First-principles data

formula; case; theory; remark; reaction energy (from the separated reactants to the separated products) [eV]; desorption energy of the gaseous product [eV]
fluorine-terminated m-HfO2(-111) with a F surface density of 18.3 nm⁻²; ligand transfer F* + SiCl4 → Cl* + SiFCl3, which hands Cl to a top Hf atom (originally bonded to 5 F and 3 O), A = 1.31 nm² per surface cell; r2SCAN+rVV10; "not checked against measurements; other bonds change too; the product has a lower form; the starting site has a lower form; the surface is metastable, as it has a lower form"; 0.75; 0.91